Simulation summary

compound, space group, system, theory, remark, binding energy to the dislocation in charge state 0 (positive = attractive) [eV]
Si, Fd-3m, "interstitial Pd at the perfect screw dislocation, Burgers vector 1/2⟨110⟩, line along ⟨110⟩, core structure: glide set, reconstructed with a double period, one defect per 15.4 Å of line", r²SCAN, this method missed its lab check, 1.14